At the HSE06 level, a (110) slab of rock-salt InAs (space group No. 225) (16.0-Å-thick slab) shows a density of states within about 0.2 eV of the Fermi level of 0.454 states/eV per atom.